- chlorinated m-HfO2(-111) (2.3 terminal Cl/nm², 6.9 bridging Cl/nm²), bis(ethylcyclopentadienyl)ruthenium adsorbed, 1.31 nm² cell: transition-state theory on HSE06-D3(BJ)//r2SCAN+rVV10 (remark: not checked against measurements; includes the strain of a crowded layer) Arrhenius activation energy Ea,des for desorption of the intact molecule, T = 250 °C 0.75 eV, log10 of the molecular desorption rate constant in s⁻¹ at 150 °C 8.5, log10 of the molecular desorption rate constant in s⁻¹ at 250 °C 10.2, log10 of the molecular desorption rate constant in s⁻¹ at 350 °C 11.4, log10 of the molecular desorption rate constant in s⁻¹ at 450 °C 12.2
- bare (0001) face of ruthenium, isopropoxodimethylaluminium adsorbed on a full inhibitor layer of acetic acid (bound by AcOH → C2H3O2* + ½ H2; 7.6 per nm²), less one molecule per cell,, 1.57 nm² cell: transition-state theory on r2SCAN+rVV10 (remark: not checked against measurements; the inhibitors move aside, over an unknown barrier; with estimated vibrations) Arrhenius activation energy Ea,des for desorption of the intact molecule, T = 250 °C 1.16 eV, log10 of the desorption prefactor of the molecularly adsorbed species in s⁻¹ at 250 °C 19.6, log10 of the molecular desorption rate constant in s⁻¹ at 150 °C 5.7, log10 of the molecular desorption rate constant in s⁻¹ at 250 °C 8.4, log10 of the molecular desorption rate constant in s⁻¹ at 350 °C 10.2
- amorphous SiO2 with 4.1 OH per nm², MoCl5 adsorbed on a full inhibitor layer of acetic acid (bound by AcOH + OH* → C2H3O2* + H2O; 3.4 per nm²), less one molecule per cell,, 1.45 nm² cell: transition-state theory on HSE06-D3(BJ)//r2SCAN+rVV10 (remark: not checked against measurements; one patch of a glass that a learned potential made; the slab has a lower form; with estimated vibrations) Arrhenius activation energy Ea,des for desorption of the intact molecule, T = 400 °C 1.09 eV, log10 of the molecular desorption rate constant in s⁻¹ at 250 °C 7.2, log10 of the molecular desorption rate constant in s⁻¹ at 400 °C 9.6, log10 of the molecular desorption rate constant in s⁻¹ at 550 °C 11.1
- TiN(100) (clean surface), CF3COOH adsorbed, 1.16 nm² cell: transition-state theory on r2SCAN+rVV10 (remark: not checked against measurements) Arrhenius activation energy Ea,des for desorption of the intact molecule, T = 250 °C 1.66 eV, log10 of the desorption prefactor of the molecularly adsorbed species in s⁻¹ at 250 °C 18.3, log10 of the molecular desorption rate constant in s⁻¹ at 150 °C -1.4, log10 of the molecular desorption rate constant in s⁻¹ at 250 °C 2.4, log10 of the molecular desorption rate constant in s⁻¹ at 350 °C 4.9, log10 of the molecular desorption rate constant in s⁻¹ at 450 °C 6.7
- bare Cu(111), FC6H4NH2 adsorbed, 0.88 nm² cell: transition-state theory on optB88-vdW//r2SCAN+rVV10 (remark: not checked against measurements) Arrhenius activation energy Ea,des for desorption of the intact molecule, T = 250 °C 0.88 eV, log10 of the molecular desorption rate constant in s⁻¹ at 150 °C 6.9, log10 of the molecular desorption rate constant in s⁻¹ at 250 °C 8.9, log10 of the molecular desorption rate constant in s⁻¹ at 350 °C 10.3, log10 of the molecular desorption rate constant in s⁻¹ at 450 °C 11.2
- bare (110) face of molybdenum, HfCl4 adsorbed on a full inhibitor layer of trimethoxy(propyl)silane (bound by Si(nPr)(OMe)3 → SiC5H13O2* + CH2O* + ½ H2; 2.0 per nm²), less one molecule per cell,, 1.54 nm² cell: transition-state theory on r2SCAN+rVV10 (remark: not checked against measurements; it binds more strongly between the inhibitors; with estimated vibrations) Arrhenius activation energy Ea,des for desorption of the intact molecule, T = 250 °C 2.68 eV, log10 of the desorption prefactor of the molecularly adsorbed species in s⁻¹ at 250 °C 17.1, log10 of the molecular desorption rate constant in s⁻¹ at 150 °C -14.8, log10 of the molecular desorption rate constant in s⁻¹ at 250 °C -8.7, log10 of the molecular desorption rate constant in s⁻¹ at 350 °C -4.5
- a-Ta2O5 (4.7 OH/nm²), (2,4-dimethylpentadienyl)(ethylcyclopentadienyl)ruthenium adsorbed, 1.27 nm² cell: transition-state theory on rev-vdW-DF2//r2SCAN+rVV10 (remark: not checked against measurements; one patch of a glass that a learned potential made; the slab has a lower form) Arrhenius activation energy Ea,des for desorption of the intact molecule, T = 250 °C 1.10 eV, log10 of the molecular desorption rate constant in s⁻¹ at 150 °C 5.6, log10 of the molecular desorption rate constant in s⁻¹ at 250 °C 8.2, log10 of the molecular desorption rate constant in s⁻¹ at 350 °C 9.8, log10 of the molecular desorption rate constant in s⁻¹ at 450 °C 11.0
- amorphous Al2O3 with 7.2 OH per nm², Mo(C6H6)2 adsorbed on a full inhibitor layer of bis(dimethylamino)dimethylsilane (bound by SiMe2(NMe2)2 + H* → SiC4H12N* + C2H7N; 1.8 per nm²), 1.11 nm² cell: transition-state theory on rev-vdW-DF2//r2SCAN+rVV10 (remark: not checked against measurements; a structure isn't fully relaxed; one patch of a glass that a learned potential made; the slab has a lower form; with estimated vibrations) Arrhenius activation energy Ea,des for desorption of the intact molecule, T = 250 °C 0.44 eV, log10 of the molecular desorption rate constant in s⁻¹ at 150 °C 11.1, log10 of the molecular desorption rate constant in s⁻¹ at 250 °C 12.1, log10 of the molecular desorption rate constant in s⁻¹ at 350 °C 12.8
- a-Si3N4 with an areal density of 4.3 per nm² for NH2 and 4.3 per nm² for NH, methoxo(methyl)bis(methylcyclopentadienyl)hafnium adsorbed on a full inhibitor layer of acetic acid (bound by AcOH + NH2* → C2H3O2* + NH3; 4.3 per nm²), 1.16 nm² cell: transition-state theory on ωB97M-V//r2SCAN+rVV10 (remark: not checked against measurements; one patch of a glass that a learned potential made; the slab has a lower form; with estimated vibrations) Arrhenius activation energy Ea,des for desorption of the intact molecule, T = 250 °C 0.87 eV, log10 of the molecular desorption rate constant in s⁻¹ at 150 °C 8.3, log10 of the molecular desorption rate constant in s⁻¹ at 250 °C 10.4, log10 of the molecular desorption rate constant in s⁻¹ at 350 °C 11.7
- bare (110) face of tungsten, HfCl4 adsorbed on a full inhibitor layer of 3-hexyne (bound by hexyne → C6H9* + ½ H2; 3.4 per nm²), less one molecule per cell,, 1.48 nm² cell: transition-state theory on optB88-vdW//r2SCAN+rVV10 (remark: not checked against measurements; with estimated vibrations) Arrhenius activation energy Ea,des for desorption of the intact molecule, T = 250 °C 0.62 eV, log10 of the molecular desorption rate constant in s⁻¹ at 150 °C 9.1, log10 of the molecular desorption rate constant in s⁻¹ at 250 °C 10.5, log10 of the molecular desorption rate constant in s⁻¹ at 350 °C 11.4
- hydroxylated monoclinic ZrO2 (-111) surface with a bridging OH density of 4.5 nm⁻², MoO2Cl2 adsorbed on a full inhibitor layer of butanal (bound by butanal + H* → C4H9O*; 3.0 per nm²), less one molecule per cell,, 1.33 nm² cell: transition-state theory on rev-vdW-DF2//r2SCAN+rVV10 (remark: not checked against measurements; with estimated vibrations) Arrhenius activation energy Ea,des for desorption of the intact molecule, T = 400 °C 1.81 eV, log10 of the molecular desorption rate constant in s⁻¹ at 250 °C 1.2, log10 of the molecular desorption rate constant in s⁻¹ at 400 °C 5.1, log10 of the molecular desorption rate constant in s⁻¹ at 550 °C 7.6
- disordered RuO2 layer on Ru(0001), with 3.8 OH per nm² (a model of ruthenium's native oxide), aniline adsorbed, 1.57 nm² cell: transition-state theory on optB88-vdW//r2SCAN+rVV10 (remark: not checked against measurements; its electronic state is in doubt; one patch of a glass that a learned potential made) Arrhenius activation energy Ea,des for desorption of the intact molecule, T = 250 °C 1.64 eV, log10 of the molecular desorption rate constant in s⁻¹ at 150 °C -1.2, log10 of the molecular desorption rate constant in s⁻¹ at 250 °C 2.5, log10 of the molecular desorption rate constant in s⁻¹ at 350 °C 5.1, log10 of the molecular desorption rate constant in s⁻¹ at 450 °C 6.9
- amorphous TiO2 with 4.1 OH per nm², (benzene)(1,3-cyclohexadiene)ruthenium adsorbed, 1.46 nm² cell: transition-state theory on rev-vdW-DF2//r2SCAN+rVV10 (remark: not checked against measurements; one patch of a glass that a learned potential made) Arrhenius activation energy Ea,des for desorption of the intact molecule, T = 250 °C 0.84 eV, log10 of the molecular desorption rate constant in s⁻¹ at 150 °C 7.8, log10 of the molecular desorption rate constant in s⁻¹ at 250 °C 9.7, log10 of the molecular desorption rate constant in s⁻¹ at 350 °C 11.0, log10 of the molecular desorption rate constant in s⁻¹ at 450 °C 11.9